optB86b-vdW run on a 3-layer stack of GaS in AbbA BccB AbbA stacking, sites lettered from the bottom, anions in capitals (remark: not checked against measurements) finished: in-plane lattice parameter a constrained to the monolayer value = 3.592 Å, areal binding energy per interlayer interface = 19.22 meV/Å², out-of-plane potential difference (top minus bottom, in vacuum) = 0.0 mV, out-of-plane polarization P_2D (positive upward) = 0.000 pC/m
ωB97M-V/SMD//B3LYP-D4 run on Si–O bond scission by F⁻(aq) in the Si(OH)3–OB(OH)2 cluster model of borosilicate glass, associative attack at 1 molar etchant, with 3 more water molecules included explicitly (remark: this method missed its lab check; the change with temperature is unreliable) finished: largest free energy barrier at 80 °C measured from the reactants or any preceding minimum = 57.7 kJ mol⁻¹, base-10 logarithm of the per-bond Eyring rate in s⁻¹ at 80 °C and an etchant concentration of 1 mol L⁻¹ = 4.3
RPBE//rev-vdW-DF2 run on decomposition of adsorbed C6H6 to an adsorbed CCHCHCHCHCH ring and an adsorbed hydrogen atom on Rh(211) (remark: not checked against measurements) finished: energy change of the surface reaction, each species adsorbed on its own = 0.63 eV
HSE06 on r2SCAN geometries (VASP) run on hexagonal CSi in P63mc, interstitial copper at a (0001) stacking fault, (4,1) in Zhdanov notation,, 4H polytype, Zhdanov notation read toward the Si face, charge state +1, relative to its most stable bulk site on the lower-energy side of the polar fault (remark: not checked against measurements; uncertain by about 0.005 eV from the potential step across the fault) finished: relative defect energy ΔE at a site neighbouring 4 C, 1.0 Å from the fault mid-plane on the anion-face side = 0.057 eV, relative defect energy ΔE at a site neighbouring 4 C, 3.5 Å from the fault mid-plane on the anion-face side = 0.008 eV
one-shot HSE06 on r2SCAN+rVV10 orbitals and geometries run on vacuum-separated ZrO2 (001) slab containing 3 cation planes and constructed from the non-centrosymmetric orthorhombic structure (space group Pca2_1), polar c axis, 1 O²⁻ moved from the negative face to the positive face per 1×2 surface supercell of 53 Å² (remark: not checked against measurements; it may have no barrier to the lower form; only metastable) finished: γ_surf (mean of both faces) = 1.75 J/m2, energy measured from that of the bulk P21/c monoclinic structure = 1036.9 meV per cation
LC-ωPBE-D3(BJ)/SMD//B3LYP-D4 run on aq. Cl2 oxidation of In(OH)2(H2O)-AsH2 (In-As bond, InAs cluster model), stepwise oxidative pathway, 1 M etchant, 3 added explicit waters (remark: this method missed its lab check; includes the metal's uptake of water; the metal may hold too few waters) finished: Gibbs energy change ΔG for forming the prereaction complex from the separated reactants at 25 °C = -0.4 kJ mol⁻¹, Gibbs energy of the first transition state relative to the separated reactants (In-Cl forms, As-Cl forms and Cl-Cl breaks, 25 °C) = 36.0 kJ/mol, Gibbs energy of the intermediate relative to the separated reactants (with the bond whole and a new group other than water on the metal after the oxidant has split, 25 °C) = -268.2 kJ/mol, Gibbs free energy of TS2 (In–As bond cleavage with 3 H transfers) relative to the separated reactants at 25 °C = -253.6 kJ mol⁻¹, product-complex free energy at 25 °C, referenced to the free reactants = -327.8 kJ mol⁻¹
PBEsol ΔSCF on r2SCAN+rVV10 geometries run on (100)-oriented Si0.5Ge0.5 in the 2×1 dimer reconstruction with one chemisorbed H at every dimer atom, F atom (in C2H2F3O2; bonded to C; one of 3 alike) of reacted CF3COOH (turned into C2H2F3O2 (with H from the slab, on Si)), 0.82 nm⁻² coverage (remark: one random arrangement of the alloy; other products may be lower) finished: binding energy Eb of the fluorine 1s level with respect to the vacuum level of the surface without adsorbates (calibrated to one measured line) = 692.91 eV
PBEsol at r2SCAN's lattice run on beta-Ga2O3 in C2/m, nitrogen at an interstitial site (N_i), charge state 0, 3-fold coordinated O site, C1 symmetry finished: N–O bond length at the defect = 1.324 Å
DFT (PBEsol) run on perovskite phase of SrTiO3, (111) film at +3% biaxial strain, space group Cc, pseudocubic axes a ≤ b ≤ c (remark: the same calculation in PBEsol on the r2SCAN+rVV10 structure missed its lab check) finished: electronic contribution to the permittivity along a = 5.63, ε∞ (E ∥ b) = 5.76, high-frequency relative permittivity parallel to the c axis = 5.78
r2SCAN meta-GGA run on cubic RuSi in Pm-3m, freestanding 0.82-nm-thick (110)-oriented thin film, 4 ML thick finished: separation of atomic planes 1 and 2 from the top after relaxation = 2.033 Å, separation of atomic planes 2 and 3 from the top after relaxation = 2.049 Å, separation of atomic planes 3 and 4 from the top after relaxation = 2.033 Å
r2SCAN meta-GGA run on hexagonal Al3Ir in P63/mmc (remark: not checked against measurements; the lattice has imaginary phonons at 295 K in one or more functionals) finished: square of the intraband plasma energy along the a axis = 11.2 eV², (ħω_p,c)² = 12.9 eV²
rev-vdW-DF2 run on reaction Sc(Me-amd)Cp2(g) + 5/2 [AlCl3]2(g) + 7 H2(g) → Al3Sc(s) + Al(Me-amd)Cl2(g) + AlCp(g) + CpH(g) + 13 HCl(g), Me-amd: N,N'-dimethylacetamidinate (remark: this method missed its lab check, putting depositions too far uphill) finished: reaction energy without zero-point or thermal corrections = 17.48 eV, ΔrG at 200 °C, pi = 1 bar for every gas = 13.33 eV, ΔrG at 300 °C, pi = 1 bar for every gas = 12.48 eV, ΔrG at 400 °C, pi = 1 bar for every gas = 11.64 eV
HSE06 on r2SCAN geometries run on hexagonal AlN in P63mc, primary N recoil, WZ, 4 bonds to Al, 192-atom cell, 0 K, knock-on ≈3° off [000-1], 3° from head-on with a bonded atom, impact parameter b = 0.1 Å to Al 1.9 Å ahead, E_PKA = 117 eV, single run (remark: not checked against measurements) finished: highest potential energy of any trajectory frame, referenced to the ideal crystal = 78.35 eV
r2SCAN meta-GGA run on amorphous oxide with a metal composition of In:Ga:Zn = 2:3:1, Ga atom (bonded to 5 O; 2.56 Å from the defect) at interstitial H (charge -1; as H on metal; nearest metals Zn at 1.6 Å, Ga at 2.6 Å, Ga at 2.7 Å, Ga at 3.1 Å and Ga at 3.1 Å) (remark: such values missed their lab check; a learned potential made the glass; usually not the lowest form at this charge) finished: ⁷¹Ga QCC (C_Q) = -17.4 MHz, asymmetry ηQ of the quadrupole coupling tensor = 0.13
rev-vdW-DF2 run on IrCl(CO)3* + B* → Ir(CO)3* + BCl* on Ir(111) finished: stretched Ir-Cl bond length in the TS geometry (bond breaking) = 2.75 Å, d(Cl–B) at the transition state for the incipient bond = 2.52 Å, magnitude of the TS imaginary frequency with the slab atoms held fixed = 94 cm^-1, Q_ads^TS (Bader, net) = 0.02 e, ZPE(TS) − ZPE(reactant state) = -0.01 eV
rev-vdW-DF2 run on reaction N2H4* → 2 NH2* on Mo(110) precovered with 1.1 PhEt per nm², 1.75 nm² cell, PhEt: ethylbenzene (remark: not checked against measurements) finished: energy change of the surface reaction, each species adsorbed on its own = -2.74 eV